Simulation summary

| crystal | space group | functional | result | observed |
|---|---|---|---|---|
| V3Ni9Cu2 | Cmmm | r2SCAN meta-GGA | crystallographic density Dx 8.75 g/cm³; cohesive energy Ec 4.70 eV per atom; density of states at the Fermi level 0.554 per eV per atom | - |
| GeSi4 | I41/a | r2SCAN meta-GGA | crystallographic density Dx 2.99 g/cm³; energy above the convex hull of competing phases 4 meV per atom; cohesive energy Ec 4.51 eV per atom | - |
| Ag | R-3m | r2SCAN+rVV10 | crystallographic density Dx 10.57 g/cm³; energy above the convex hull of competing phases 3 meV per atom; cohesive energy Ec 3.17 eV per atom; density of states at the Fermi level 0.27 per eV per atom | Ag (Fm-3m): cohesive energy 284 kJ/mol (heat of sublimation); Ag (cubic, Fm-3m): density 10.49 g/cm³ |
| CrSbSe3 (chromium antimony triselenide) | Pnma | r2SCAN+rVV10 | crystallographic density Dx 5.80 g/cm³; energy above the convex hull of competing phases -24 meV per atom; cohesive energy Ec 3.52 eV per atom | - |
| NaMg2Hf3 | P-6m2 | r2SCAN+rVV10 | crystallographic density Dx 7.15 g/cm³; cohesive energy Ec 4.04 eV per atom; density of states at the Fermi level 0.877 per eV per atom | - |
| Lu2TiTa2Si4 | P41212 | r2SCAN meta-GGA | crystallographic density Dx 9.40 g/cm³; energy above the convex hull of competing phases 2 meV per atom; cohesive energy Ec 6.16 eV per atom; density of states at the Fermi level 0.45 per eV per atom | - |
| Lu2ZnSe4 | P6_3mc | r2SCAN+rVV10 | crystallographic density Dx 6.82 g/cm³; energy above the convex hull of competing phases 29 meV per atom; cohesive energy Ec 4.80 eV per atom | - |
| AgTaMoS4 | Cmcm | r2SCAN+rVV10 | crystallographic density Dx 6.37 g/cm³; energy above the convex hull of competing phases 15 meV per atom; cohesive energy Ec 5.19 eV per atom | - |
| K2CdO2 | P2_1/c | r2SCAN meta-GGA | crystallographic density Dx 3.84 g/cm³; energy above the convex hull of competing phases 34 meV per atom; cohesive energy Ec 2.95 eV per atom | - |
| NaHf4Sn2B6 | P-3m1 | r2SCAN meta-GGA | crystallographic density Dx 9.58 g/cm³; energy above the convex hull of competing phases 41 meV per atom; cohesive energy Ec 6.21 eV per atom; density of states at the Fermi level 0.13 per eV per atom | - |
| La3GdW6O24 | P1 | r2SCAN meta-GGA | crystallographic density Dx 6.77 g/cm³; energy above the convex hull of competing phases 3 meV per atom; cohesive energy Ec 6.73 eV per atom | - |
| Zn22Be3S24 | P1 | r2SCAN meta-GGA | crystallographic density Dx 3.96 g/cm³; cohesive energy Ec 3.28 eV per atom | - |